Calculated properties

Compound	Symmetry	Method	Rigidity modulus [GPa]	E [GPa]	Poisson's coefficient ν	ρ_calc [g cm⁻³]	Hydrostatic bulk modulus [GPa]	Universal anisotropy
La2Ru5Ga9	I4/mmm	r²SCAN	79.0	200	0.26	8.82	140	0.18
FeMo2S4	C2/c, no. 15	r²SCAN	59.8	150	0.25	5.42	98.4	0.59